Calculated properties

Within HSE06, AgScTe2 (P3m1, no. 156) is found to have a calculated band gap of 1.2 eV. alpha-hafnium tungstate was studied in HSE06, where its calculated minimum direct energy gap equals 5.54 eV.